DFT results

Calculations on rhombohedral BaCdSeTe (R3m, rhombohedral) with PET-MAD-S 1.6 (machine-learned potential) yield a lowest optical phonon at the zone centre (negative if imaginary) of 52.33 cm⁻¹.
Calculations on Nb3WCo2Si4 (C2) with PET-OMat-S (machine-learned potential) yield a lowest optical phonon at the zone centre (negative if imaginary) of 80.81 cm⁻¹.
Calculations on MnCr2Co5 (Cmmm) with SevenNet-0 (machine-learned potential) yield a lowest optical phonon at the zone centre (negative if imaginary) of 103.6 cm⁻¹.
Calculations on Mg3HgS3Se (Amm2) with r²SCAN yield a lowest optical phonon at the zone centre (negative if imaginary) of 33.70 cm⁻¹.